Simulation summary

According to HSEsol, triclinic Mg5Cd24SnSe30 in P1 has a calculated band gap in the presence of spin-orbit coupling of 0.90 eV, a crystallographic density D_x of 5.28 g/cm3 and an energy above the lowest-energy combination of other phases of 23 meV per atom.

According to r2SCAN, trigonal PdNb9S16 in P-3m1 (remark: the magnetic order is undecided) has a maximum local magnetic moment of 0.92 μ_B, a volume magnetization μ_0M of 0.00 T, a magnitude of the spin polarisation of the Fermi-level density of states of 0.00 % and an energy of the lowest non-ferromagnetic order relative to the ferromagnetic state of -1 meV per magnetic atom.